Calculated properties

Crystal & Space group & Method & Result \\
\hline
Au$_3$Ag$_3$Al$_2$ & P-62m, no. 189 & EAM (force field) & B$_0$ 98 GPa \\
Ga$_7$N$_2$P$_4$As & R3m, no. 160 & r2SCAN & frequency of the lowest Γ-point optical mode (negative values denote imaginary frequencies) 44.37 cm-1 \\